Q: What does DFT-r2SCAN give for ordered Ge0.5SiSn0.5C [P3m1] (remark: doubtful: it includes the strain energy of another functional's geometry)?
A: The ΔH_f is 0.07 eV atom⁻¹.

Task: estimate the r2SCAN+rVV10 result for a free-standing 2D crystal of ordered GeSe0.5Te0.5 (in-plane strain: +1%, biaxial).
Answer: hole eff. mass (directional harmonic avg.) 0.178 m0, strain energy 1.400 meV/atom and average in-plane stress (tensile positive) 1.141 N/m

Q: What does GFN1-xTB (tight binding) give for Ti8C5 [R-3m] (biaxial ε_∥ = -2.25%, (0001) plane)?
A: The strain energy is 13.57 meV/atom and the average of the two in-plane principal stresses (tension taken as positive) is -8.767 GPa.

Task: estimate the DFT-PBEsol result for ZrVAl6 [P4/mmm] ([110]–[001] shear strain: +1.5%).
Answer: DOS within ~0.2 eV of E_F 0.633 states/eV per atom, spin polarization near the Fermi level 31.45 %, maximum atom-resolved spin moment 1.299 Bohr magnetons, strain energy 0.970 meV/atom and shearing stress (τ) 1.308 GPa